First-principles data

Q: What does RPBE on rescaled r²SCAN geometries give for cleavage fracture on a (0001) plane decorated with Cu_Ru substitutional defects in Ru (P63/mmc, No. 194) (Cu areal density 7.9 nm⁻², i.e. 1 per 2 in-plane primitive cells, uncharged cell, interlayer spacing 2.13 Å at the cut) (remark: not checked against measurements; may be of another magnetic state)?
A: The change in the rigid work of separation per Cu atom (from the pure crystal's) is -0.85 eV, the peak traction (in rigid separation, estimated at r2SCAN's peak opening) is 28.2 GPa and the relative change in the peak traction (from the pure crystal's, estimated at r2SCAN's peak opening) is -19.2 %.